First-principles data

| crystal | case | theory | share of the named motion in the band [%] |
|---|---|---|---|
| Q³ α-cristobalite SiO2(101) surface (4.9 SiOH nm⁻²) | band of the rock of CH3 bonded to Si (mixed with the antisymmetric Si-C stretch of CH3 bonded to Si; the 2nd highest in wavenumber of 3 such; 2 modes per cell) at the reacting site before the step O-SiMe3* + ZnEt2 → O-ZnEt* + SiMe3Et (earlier: SiMe3(NMe2) binds at O-H and loses NMe2 as HNMe2), 1.6 nm² cell | r²SCAN+rVV10 | 58 |